Computed values

Within DFT-PBEsol, Ge₅O₃Zr [P31m] is found to have an E_f of -0.7 eV/atom.

Within DFT (LDA), Al₂In₃NP₄ [R3m] (remark: doubtful: it includes the strain energy of another functional's geometry) is found to have an E_f of -0.3 eV/atom.

Within optB88-vdW, Cd₂SeTe [P3m1] is found to have an E_f of -0.5 eV/atom.

Within DFT (LDA), O₄SiZn₂ [I4̄2m] is found to have an E_f of -2.3 eV/atom. Measurements on O4SiZn2 (willemite, R-3) find a formation enthalpy of -1644 kJ/mol, or -2.434 eV/atom (298 K).